Calculated properties

- Ag4OI2 (space group I4/mmm), on the lattice of Na4OI2: DFT-PBEsol (remark: without LO-TO splitting) maximum zone-center phonon frequency (no LO-TO splitting) 292 cm-1
- hexagonal ordered Si0.5Ge0.5 (space group P6_3/mmc, hexagonal): PET-OMat-S (machine-learned potential) energy relative to the Cm phase 373.8 meV per atom
- TlAlSb2 (space group P-4m2): DFT-PBE (remark: without LO-TO splitting) maximum zone-center phonon frequency (no LO-TO splitting) 288 cm-1
- rhombohedral MoSi7C8 (space group R3m, rhombohedral), +1% uniaxial strain along [0001]: DFT (r2SCAN) average DOS within approximately ±0.4 eV of the Fermi level 0.117 states/eV per atom, strain energy per atom 1.756 meV per atom, uniaxial normal stress (compression negative) 5.259 GPa